r2SCAN+rVV10 predicts that AmScSb (P4/nmm) has an americium 6d density of states at the Fermi energy per eV per americium atom of 0.34, an americium 5f density of states at the Fermi energy per eV per americium atom of 0.33, a scandium 3d density of states at the Fermi energy per eV per scandium atom of 0.68, an antimony 5s density of states at the Fermi energy per eV per antimony atom of 0.009 and an antimony 5p density of states at the Fermi energy per eV per antimony atom of 0.065.
r²SCAN gives Mn4Pd7Pt (P-1) a manganese 3d density of states at the Fermi energy per eV per manganese atom of 0.17, a palladium 4d density of states at the Fermi energy per eV per palladium atom of 0.31 and a platinum 5d density of states at the Fermi energy per eV per platinum atom of 0.45.
r²SCAN predicts that LaPtIn6 (P4/mmm) has a lanthanum 5d density of states at the Fermi energy per eV per lanthanum atom of 0.38, a lanthanum 4f density of states at the Fermi energy per eV per lanthanum atom of 0.21, a platinum 5d density of states at the Fermi energy per eV per platinum atom of 0.090, an indium 5s density of states at the Fermi energy per eV per indium atom of 0.056 and an indium 5p density of states at the Fermi energy per eV per indium atom of 0.20.
r²SCAN gives SrMgPt (Pnma) a strontium 4d density of states at the Fermi energy per eV per strontium atom of 0.34 and a platinum 5d density of states at the Fermi energy per eV per platinum atom of 0.096.
r²SCAN predicts that Sc4AuAlC2 (P-6m2) has a scandium 3d density of states at the Fermi energy per eV per scandium atom of 0.57, a gold 5d density of states at the Fermi energy per eV per gold atom of 0.031, an aluminum 3p density of states at the Fermi energy per eV per aluminum atom of 0.43 and a carbon 2p density of states at the Fermi energy per eV per carbon atom of 0.064.
r²SCAN gives Nb2Pd3Cu (P4/mmm) a niobium 4d density of states at the Fermi energy per eV per niobium atom of 1.23, a palladium 4d density of states at the Fermi energy per eV per palladium atom of 0.36 and a copper 3d density of states at the Fermi energy per eV per copper atom of 0.21.
r²SCAN gives CaRh6Si4 (P-6m2) a calcium 3d density of states at the Fermi energy per eV per calcium atom of 0.17, a rhodium 4d density of states at the Fermi energy per eV per rhodium atom of 0.39 and a silicon 3p density of states at the Fermi energy per eV per silicon atom of 0.13.
r2SCAN+rVV10 predicts that FrRb2As (Cmcm) has an arsenic 4s density of states at the Fermi energy per eV per arsenic atom of 0.002 and an arsenic 4p density of states at the Fermi energy per eV per arsenic atom of 0.43.
r²SCAN gives WPd12Ga3 (P4/mmm) a tungsten 5d density of states at the Fermi energy per eV per tungsten atom of 0.86, a palladium 4d density of states at the Fermi energy per eV per palladium atom of 0.44, a gallium 4s density of states at the Fermi energy per eV per gallium atom of 0.13 and a gallium 4p density of states at the Fermi energy per eV per gallium atom of 0.16.
r2SCAN+rVV10 gives La6Bi2AsSe3 (C2/m) a lanthanum 5d density of states at the Fermi energy per eV per lanthanum atom of 0.59, a lanthanum 4f density of states at the Fermi energy per eV per lanthanum atom of 0.11, a bismuth 6s density of states at the Fermi energy per eV per bismuth atom of 0.002, a bismuth 6p density of states at the Fermi energy per eV per bismuth atom of 0.10, an arsenic 4s density of states at the Fermi energy per eV per arsenic atom of 0.001 and an arsenic 4p density of states at the Fermi energy per eV per arsenic atom of 0.057.
r²SCAN predicts that LaCoCuGe2 (I-4m2) has a lanthanum 5d density of states at the Fermi energy per eV per lanthanum atom of 0.41, a lanthanum 4f density of states at the Fermi energy per eV per lanthanum atom of 0.080, a cobalt 3d density of states at the Fermi energy per eV per cobalt atom of 0.42, a copper 3d density of states at the Fermi energy per eV per copper atom of 0.085, a germanium 4s density of states at the Fermi energy per eV per germanium atom of 0.024 and a germanium 4p density of states at the Fermi energy per eV per germanium atom of 0.23.
r²SCAN gives Ti5MoIn2 (I4/mmm) a titanium 3d density of states at the Fermi energy per eV per titanium atom of 0.74, a molybdenum 4d density of states at the Fermi energy per eV per molybdenum atom of 0.19, an indium 5s density of states at the Fermi energy per eV per indium atom of 0.008 and an indium 5p density of states at the Fermi energy per eV per indium atom of 0.23.